Simulation summary

formula, symmetry, method, polycrystalline shear wave velocity [km/s], θ_D^el [K]
Ca8Zn3CdSi4, Pm-3m, PET-OMat-S (machine-learned potential), 3.002, 340.9
InPd2SbBi, C2/m, DFT (PBEsol), 1.645, 196.5
FeCu4Se3S, Cm, MACE-MPA-0 (machine-learned potential), 2.223, 276.3
Sc6O4N, C2, SevenNet-l3i5 (machine-learned potential), 4.154, 595.7
Hf5TiMo2C4N4, C2, PET-OMAD-S (machine-learned potential), 3.674, 543.7
Co4Ni5, I4/mmm, DFT (PBEsol), 3.555, 540.8
LaSc3O6, R3, MACE-MPA-0 (machine-learned potential), 3.720, 525.7
FeCo4PtNi6, Immm, PET-OMat-S (machine-learned potential), 2.962, 438.1
BeTlBr3, C2/m, DFT (PBEsol), 1.048, 114.0
ordered V3As0.75P0.25, Fm-3, SevenNet-0 (machine-learned potential), 2.323, 330.4
Zn2Si2PSbAs2, C2, PET-MAD-S 1.6+D3(BJ) (machine-learned potential), 3.045, 360.1
B2 Mo0.5W0.5, -, r2SCAN meta-GGA, 3.135, 415.1
Sc5CoGa4, P4/mmm, DFT (PBEsol), 2.789, 357.6
MgCdZn4S2Se4, P1, SevenNet-l3i5 (machine-learned potential), 2.068, 240.2
TaRhCu3Ni, R3m, r2SCAN meta-GGA, 2.841, 409.0
Cu5PdAu6In4, Fmmm, PET-OMAD-S (machine-learned potential), 1.284, 172.2
Cd2SnGeP3As, P1, r2SCAN meta-GGA, 2.600, 296.6
Cd3HgSe3S, Amm2, DFT (PBEsol), 1.582, 175.9
Ti6TlSnC2, Fm-3m, r2SCAN meta-GGA, 3.269, 438.9
ordered Ir2Te0.75S2.25, P1, PET-OMAD-S+D3(BJ) (machine-learned potential), 2.674, 347.4
Ga3Al2N2SbP2, Cm, PET-OMat-S (machine-learned potential), 3.434, 436.6
TaMo7W, Imm2, EAM (force field), 3.143, 416.1
Gd2Pd6In, P-3m1, r2SCAN meta-GGA, 1.518, 191.9
MgHgZn2Se3S, Cm, r2SCAN meta-GGA, 1.994, 230.0